{"compound": "Pt3AgCu8", "system": "(001)-oriented film, parent-cubic {111} orientation, thickness of about 13 Å, with replacement of the outermost copper by iridium", "method": "HSE06", "remark": "doubtful: the cells may differ in a second way, such as a distortion that only some of them made, so their differences needn't come from the stated change", "density of states within about 0.2 eV of the Fermi energy [states/eV per atom]": 0.421}
{"compound": "Ta2O5 (tantalum pentoxide)", "space_group": "#65", "system": "Mg incorporated on the Ta sublattice, on 1 of 8 sublattice sites", "method": "HSE06", "remark": "doubtful", "computed largest eigenvalue gap in the neighborhood of the Fermi level [eV]": 1.619, "lab value": "undoped Ta2O5 (phase not stated): band gap 4.0 eV (approximate)"}
{"compound": "CaNiIn4", "space_group": "#63", "method": "LDA", "remark": "doubtful: it includes the strain energy of another functional's geometry", "ΔE_f [eV/atom]": -0.35}
{"compound": "Cd4Sn5GeO16", "space_group": "P-1", "system": "neutral Cd vacancy (site 2 of 2), 26-atom cell, from the pure elements", "method": "r²SCAN", "ΔE_f [eV]": 5.66}
{"compound": "BaCo2N2", "space_group": "#140", "system": "B incorporated on the N sublattice, on 1 of 12 sublattice sites", "method": "SOGGA11", "energy of substitution [eV]": 0.93}
{"compound": "MgLaCoAl2", "space_group": "P4/mmm", "method": "AM05", "remark": "doubtful: the average over energy may be far from the value at the Fermi level itself, and can even change the other way", "density of states within about 0.4 eV of the Fermi energy [states/eV per atom]": 0.418}
{"compound": "chalcopyrite copper aluminum diselenide", "method": "HSE06", "computed largest eigenvalue gap in the neighborhood of the Fermi level [eV]": 2.278, "computed HOMO-LUMO energy gap ΔE_HL [eV]": 2.278, "lab value": "band gap 2.67 eV (direct)"}
{"compound": "Ti2PS2", "space_group": "#166", "system": "2D form, 1L", "method": "r2SCAN+D3(BJ)", "energy of cleavage [J m-2]": 0.50}